Relaxed structures from a DFT study of the reaction Al(CH3)3(g) + H* → Al(CH3)2* + CH4(g) (exchange with a surface group; the two bonds swap partners) at a surface Si atom on H-covered 4H-SiC(11-20)

They can include metastable forms, forms that only their symmetry keeps from distorting, and reference structures, such as a clean host or a free molecule. Many lattices were held, and may come from another functional. Learned potentials proposed many of the starting structures, and made any amorphous part.

A slab (1 Al, 43 C, 41 H and 40 Si atoms), relaxed in r2SCAN+rVV10 with the first 32 atoms held:
125
Lattice="10.6518 0 0 0 10.0684 0 0 0 25" pbc="T T F"
H 0.185 2.021 6
H 5.511 2.021 6
H 3.736 4.538 6
H 9.062 4.538 6
H 1.59 7.055 6
H 6.916 7.055 6
H 3.365 9.572 6
H 8.691 9.572 6
H 3.172 2.25 6.335
H 8.498 2.25 6.335
H 1.397 4.767 6.335
H 6.723 4.767 6.335
H 3.929 7.284 6.335
H 9.255 7.284 6.335
H 0.379 9.801 6.335
H 5.704 9.801 6.335
Si 2.663 0 7.217
Si 7.989 0 7.217
C 2.663 1.89 7.217
C 7.989 1.89 7.217
Si 0.888 2.517 7.217
Si 6.213 2.517 7.217
C 0.888 4.407 7.217
C 6.213 4.407 7.217
Si 4.438 5.034 7.217
Si 9.764 5.034 7.217
C 4.438 6.924 7.217
C 9.764 6.924 7.217
Si 0.888 7.551 7.217
Si 6.213 7.551 7.217
C 0.888 9.441 7.217
C 6.213 9.441 7.217
Si 5.317 0.004 8.738
Si 10.643 0.005 8.738
C 5.324 1.895 8.742
C 10.65 1.896 8.743
Si 3.554 2.521 8.738
Si 8.88 2.522 8.739
C 3.554 4.402 8.745
C 8.881 4.403 8.745
Si 1.784 5.039 8.738
Si 7.111 5.039 8.737
C 1.777 6.93 8.742
C 7.102 6.93 8.743
Si 3.546 7.556 8.738
Si 8.872 7.556 8.739
C 3.546 9.437 8.745
C 8.872 9.437 8.745
Si 2.657 0.003 10.278
Si 7.983 0.004 10.278
C 2.662 1.896 10.271
C 7.989 1.897 10.274
Si 0.889 2.52 10.277
Si 6.216 2.52 10.275
C 0.893 4.407 10.274
C 6.218 4.407 10.27
Si 4.445 5.039 10.274
Si 9.77 5.038 10.278
C 4.438 6.93 10.275
C 9.763 6.931 10.274
Si 0.884 7.555 10.276
Si 6.211 7.555 10.277
C 0.883 9.442 10.273
C 6.209 9.441 10.273
Si 5.318 0.003 11.808
Si 10.643 0.006 11.809
C 5.322 1.892 11.808
C 10.647 1.895 11.812
Si 3.554 2.519 11.806
Si 8.88 2.525 11.809
C 3.551 4.404 11.816
C 8.88 4.407 11.814
Si 1.779 5.041 11.812
Si 7.113 5.039 11.803
C 1.778 6.928 11.809
C 7.103 6.928 11.813
Si 3.543 7.559 11.809
Si 8.872 7.56 11.81
C 3.548 9.439 11.816
C 8.874 9.441 11.815
Si 2.655 0.017 13.34
Si 7.983 0.017 13.34
C 2.644 1.888 13.309
C 7.969 1.889 13.317
Si 0.893 2.526 13.335
Si 6.217 2.521 13.33
C 0.864 4.39 13.314
C 6.194 4.385 13.305
Si 4.469 5.056 13.305
Si 9.769 5.051 13.342
C 4.455 6.918 13.323
C 9.782 6.924 13.316
Si 0.883 7.563 13.332
Si 6.212 7.562 13.337
C 0.911 9.425 13.309
C 6.237 9.423 13.311
H 3.146 2.25 14.215
H 8.472 2.262 14.22
H 1.373 4.737 14.227
H 6.705 4.733 14.214
H 3.944 7.278 14.227
H 9.278 7.294 14.218
H 0.397 9.767 14.22
H 5.721 9.767 14.22
H 0.203 2.053 14.571
H 5.518 2.054 14.561
H 3.759 4.558 14.561
H 9.08 4.586 14.579
H 1.578 7.092 14.56
H 6.903 7.091 14.572
H 3.342 9.621 14.579
H 8.667 9.62 14.58
H 3.691 1.783 16.38
H 2.087 2.538 16.382
H 6.448 3.743 16.387
H 6.287 5.509 16.412
H 3.153 6.897 16.533
Al 3.925 4.396 16.558
H 1.751 5.824 16.618
C 3.107 2.621 16.775
C 5.867 4.574 16.799
C 2.79 5.948 16.94
H 3.022 2.448 17.858
H 6.069 4.58 17.88
H 2.758 6.079 18.031

A slab (1 Al, 43 C, 41 H and 40 Si atoms), relaxed in r2SCAN+rVV10 with the first 32 atoms held:
125
Lattice="10.6518 0 0 0 10.0684 0 0 0 25" pbc="T T F"
H 0.185 2.021 6
H 5.511 2.021 6
H 3.736 4.538 6
H 9.062 4.538 6
H 1.59 7.055 6
H 6.916 7.055 6
H 3.365 9.572 6
H 8.691 9.572 6
H 3.172 2.25 6.335
H 8.498 2.25 6.335
H 1.397 4.767 6.335
H 6.723 4.767 6.335
H 3.929 7.284 6.335
H 9.255 7.284 6.335
H 0.379 9.801 6.335
H 5.704 9.801 6.335
Si 2.663 0 7.217
Si 7.989 0 7.217
C 2.663 1.89 7.217
C 7.989 1.89 7.217
Si 0.888 2.517 7.217
Si 6.213 2.517 7.217
C 0.888 4.407 7.217
C 6.213 4.407 7.217
Si 4.438 5.034 7.217
Si 9.764 5.034 7.217
C 4.438 6.924 7.217
C 9.764 6.924 7.217
Si 0.888 7.551 7.217
Si 6.213 7.551 7.217
C 0.888 9.441 7.217
C 6.213 9.441 7.217
Si 5.315 0.005 8.737
Si 10.642 0.004 8.737
C 5.323 1.895 8.742
C 10.649 1.895 8.742
Si 3.554 2.523 8.738
Si 8.88 2.523 8.738
C 3.557 4.403 8.75
C 8.881 4.403 8.744
Si 1.787 5.038 8.738
Si 7.11 5.039 8.735
C 1.777 6.929 8.742
C 7.102 6.93 8.742
Si 3.547 7.554 8.74
Si 8.872 7.556 8.738
C 3.546 9.436 8.745
C 8.872 9.437 8.745
Si 2.657 0.002 10.277
Si 7.981 0.005 10.276
C 2.662 1.896 10.272
C 7.985 1.897 10.273
Si 0.889 2.521 10.275
Si 6.214 2.522 10.274
C 0.897 4.406 10.273
C 6.218 4.408 10.267
Si 4.443 5.037 10.293
Si 9.776 5.038 10.274
C 4.438 6.929 10.276
C 9.765 6.931 10.272
Si 0.887 7.554 10.275
Si 6.209 7.556 10.275
C 0.883 9.441 10.272
C 6.207 9.443 10.272
Si 5.316 0.003 11.809
Si 10.641 0.004 11.805
C 5.318 1.894 11.813
C 10.642 1.892 11.808
Si 3.549 2.528 11.808
Si 8.877 2.527 11.805
C 3.554 4.405 11.838
C 8.885 4.407 11.806
Si 1.786 5.034 11.813
Si 7.117 5.046 11.79
C 1.779 6.924 11.811
C 7.106 6.932 11.806
Si 3.55 7.55 11.812
Si 8.871 7.56 11.804
C 3.548 9.434 11.815
C 8.872 9.442 11.814
Si 2.648 0.009 13.329
Si 7.979 0.016 13.337
C 2.63 1.876 13.3
C 7.963 1.889 13.321
Si 0.883 2.522 13.328
Si 6.224 2.553 13.31
C 0.858 4.385 13.312
C 6.221 4.405 13.281
Si 9.766 5.05 13.334
C 4.455 6.924 13.328
C 9.779 6.921 13.312
Si 0.878 7.557 13.324
Si 6.208 7.553 13.329
C 0.906 9.418 13.306
C 6.236 9.42 13.31
Si 4.437 5.027 13.417
H 3.126 2.231 14.209
H 8.475 2.263 14.217
H 1.376 4.73 14.221
H 6.758 4.73 14.184
H 3.956 7.348 14.21
H 9.272 7.293 14.212
H 0.392 9.763 14.216
H 5.72 9.764 14.219
H 0.192 2.047 14.563
H 5.489 2.14 14.569
H 9.078 4.585 14.574
H 1.562 7.09 14.565
H 6.905 7.089 14.567
H 3.33 9.626 14.58
H 8.667 9.622 14.578
Al 4.164 4.124 15.725
H 3.113 6.248 16.068
H 1.759 3.178 16.211
H 6.595 3.772 16.509
H 3.001 1.982 16.552
C 2.772 3.054 16.606
H 6.213 5.485 16.565
C 5.8 4.487 16.752
C 2.875 6.505 17.109
H 2.964 7.588 17.195
H 1.852 6.194 17.318
H 2.745 3.312 17.671
H 5.619 4.4 17.83
H 3.564 6.026 17.802

A slab (1 Al, 43 C, 41 H and 40 Si atoms), relaxed in r2SCAN+rVV10 with the first 32 atoms held:
125
Lattice="10.6518 0 0 0 10.0684 0 0 0 25" pbc="T T F"
H 0.185 2.021 6
H 5.511 2.021 6
H 3.736 4.538 6
H 9.062 4.538 6
H 1.59 7.055 6
H 6.916 7.055 6
H 3.365 9.572 6
H 8.691 9.572 6
H 3.172 2.25 6.335
H 8.498 2.25 6.335
H 1.397 4.767 6.335
H 6.723 4.767 6.335
H 3.929 7.284 6.335
H 9.255 7.284 6.335
H 0.379 9.801 6.335
H 5.704 9.801 6.335
Si 2.663 0 7.217
Si 7.989 0 7.217
C 2.663 1.89 7.217
C 7.989 1.89 7.217
Si 0.888 2.517 7.217
Si 6.213 2.517 7.217
C 0.888 4.407 7.217
C 6.213 4.407 7.217
Si 4.438 5.034 7.217
Si 9.764 5.034 7.217
C 4.438 6.924 7.217
C 9.764 6.924 7.217
Si 0.888 7.551 7.217
Si 6.213 7.551 7.217
C 0.888 9.441 7.217
C 6.213 9.441 7.217
Si 5.317 0.004 8.738
Si 10.643 0.004 8.738
C 5.324 1.895 8.741
C 10.65 1.896 8.742
Si 3.554 2.52 8.738
Si 8.881 2.521 8.739
C 3.554 4.402 8.745
C 8.881 4.403 8.745
Si 1.784 5.039 8.739
Si 7.111 5.039 8.737
C 1.777 6.93 8.742
C 7.102 6.929 8.743
Si 3.546 7.556 8.739
Si 8.872 7.556 8.739
C 3.546 9.437 8.745
C 8.872 9.437 8.744
Si 2.657 0.002 10.278
Si 7.983 0.004 10.278
C 2.663 1.896 10.271
C 7.989 1.896 10.273
Si 0.889 2.52 10.277
Si 6.216 2.519 10.275
C 0.893 4.407 10.275
C 6.218 4.407 10.271
Si 4.445 5.039 10.274
Si 9.77 5.038 10.278
C 4.438 6.93 10.275
C 9.763 6.931 10.274
Si 0.885 7.555 10.276
Si 6.211 7.555 10.277
C 0.883 9.442 10.273
C 6.209 9.441 10.272
Si 5.318 0.003 11.808
Si 10.644 0.006 11.809
C 5.322 1.892 11.808
C 10.647 1.895 11.811
Si 3.554 2.518 11.805
Si 8.88 2.525 11.809
C 3.551 4.403 11.816
C 8.879 4.406 11.815
Si 1.779 5.041 11.812
Si 7.113 5.038 11.803
C 1.778 6.928 11.81
C 7.103 6.927 11.813
Si 3.543 7.559 11.809
Si 8.873 7.56 11.81
C 3.549 9.439 11.815
C 8.873 9.441 11.814
Si 2.655 0.018 13.34
Si 7.982 0.016 13.34
C 2.644 1.888 13.308
C 7.969 1.889 13.316
Si 0.893 2.525 13.334
Si 6.217 2.52 13.33
C 0.864 4.389 13.315
C 6.193 4.385 13.306
Si 4.469 5.057 13.304
Si 9.769 5.052 13.342
C 4.455 6.918 13.323
C 9.783 6.924 13.316
Si 0.883 7.563 13.333
Si 6.212 7.561 13.338
C 0.911 9.425 13.309
C 6.236 9.423 13.311
H 3.146 2.253 14.212
H 8.473 2.26 14.219
H 1.371 4.735 14.229
H 6.704 4.733 14.214
H 3.945 7.277 14.228
H 9.278 7.294 14.218
H 0.399 9.769 14.22
H 5.721 9.768 14.22
H 0.201 2.051 14.567
H 5.516 2.052 14.56
H 3.761 4.559 14.562
H 9.079 4.586 14.579
H 1.578 7.093 14.561
H 6.902 7.089 14.573
H 3.344 9.62 14.577
H 8.668 9.618 14.578
H 2.038 2.607 16.313
H 3.619 1.807 16.361
H 6.424 3.659 16.398
H 6.331 5.43 16.425
H 3.251 6.934 16.53
Al 3.927 4.407 16.556
C 3.045 2.659 16.741
H 1.809 5.922 16.66
C 5.873 4.512 16.808
C 2.86 6.004 16.957
H 2.919 2.485 17.82
H 6.067 4.508 17.89
H 2.862 6.146 18.047

A slab (1 Al, 42 C, 37 H and 40 Si atoms), relaxed in r2SCAN+rVV10 with the first 32 atoms held:
120
Lattice="10.6518 0 0 0 10.0684 0 0 0 25" pbc="T T F"
H 0.185 2.021 6
H 5.511 2.021 6
H 3.736 4.538 6
H 9.062 4.538 6
H 1.59 7.055 6
H 6.916 7.055 6
H 3.365 9.572 6
H 8.691 9.572 6
H 3.172 2.25 6.335
H 8.498 2.25 6.335
H 1.397 4.767 6.335
H 6.723 4.767 6.335
H 3.929 7.284 6.335
H 9.255 7.284 6.335
H 0.379 9.801 6.335
H 5.704 9.801 6.335
Si 2.663 0 7.217
Si 7.989 0 7.217
C 2.663 1.89 7.217
C 7.989 1.89 7.217
Si 0.888 2.517 7.217
Si 6.213 2.517 7.217
C 0.888 4.407 7.217
C 6.213 4.407 7.217
Si 4.438 5.034 7.217
Si 9.764 5.034 7.217
C 4.438 6.924 7.217
C 9.764 6.924 7.217
Si 0.888 7.551 7.217
Si 6.213 7.551 7.217
C 0.888 9.441 7.217
C 6.213 9.441 7.217
Si 5.316 0.005 8.737
Si 10.643 0.004 8.738
C 5.323 1.895 8.742
C 10.649 1.895 8.742
Si 3.553 2.523 8.738
Si 8.88 2.523 8.738
C 3.557 4.403 8.748
C 8.881 4.404 8.743
Si 1.787 5.038 8.738
Si 7.11 5.04 8.735
C 1.777 6.929 8.742
C 7.103 6.931 8.742
Si 3.547 7.554 8.74
Si 8.873 7.556 8.738
C 3.546 9.435 8.744
C 8.872 9.438 8.745
Si 2.658 0.001 10.277
Si 7.981 0.005 10.277
C 2.662 1.895 10.272
C 7.986 1.897 10.273
Si 0.889 2.52 10.275
Si 6.214 2.523 10.274
C 0.897 4.406 10.272
C 6.219 4.408 10.266
Si 4.444 5.037 10.29
Si 9.776 5.038 10.274
C 4.439 6.929 10.275
C 9.766 6.931 10.273
Si 0.887 7.553 10.277
Si 6.21 7.557 10.275
C 0.883 9.44 10.273
C 6.207 9.444 10.273
Si 5.317 0.002 11.81
Si 10.642 0.002 11.806
C 5.319 1.894 11.816
C 10.641 1.891 11.808
Si 3.549 2.528 11.806
Si 8.876 2.527 11.805
C 3.554 4.404 11.832
C 8.886 4.407 11.805
Si 1.787 5.033 11.812
Si 7.12 5.048 11.788
C 1.78 6.923 11.813
C 7.107 6.933 11.806
Si 3.55 7.549 11.812
Si 8.873 7.561 11.806
C 3.549 9.434 11.814
C 8.872 9.442 11.815
Si 2.65 0.008 13.329
Si 7.979 0.015 13.339
C 2.629 1.875 13.297
C 7.962 1.889 13.324
Si 0.883 2.521 13.326
Si 6.226 2.558 13.308
C 0.86 4.384 13.31
C 6.224 4.408 13.277
Si 9.768 5.049 13.333
C 4.455 6.923 13.328
C 9.781 6.921 13.314
Si 0.881 7.555 13.33
Si 6.208 7.553 13.33
C 0.908 9.416 13.308
C 6.236 9.421 13.311
Si 4.438 5.027 13.406
H 3.123 2.228 14.209
H 8.477 2.263 14.218
H 1.378 4.728 14.218
H 6.758 4.737 14.181
H 3.954 7.336 14.213
H 9.273 7.291 14.214
H 0.395 9.763 14.218
H 5.72 9.765 14.221
H 0.193 2.046 14.562
H 5.481 2.165 14.576
H 9.08 4.583 14.572
H 1.569 7.085 14.573
H 6.907 7.089 14.566
H 3.336 9.629 14.577
H 8.667 9.622 14.579
Al 4.185 4.091 15.688
H 1.763 3.191 16.191
H 6.6 3.869 16.535
H 6.151 5.565 16.543
H 2.996 2 16.571
C 2.773 3.075 16.594
C 5.772 4.557 16.748
H 2.744 3.359 17.652
H 5.574 4.487 17.823
